Computed values

Within r2SCAN with HSE06 band edges, Li on Ca's site in Ca3Al3NbSi2O14 [P321] is found to have a luminescence band width at 300 K for capture of an electron by the defect with charge 0 of 0.81 eV.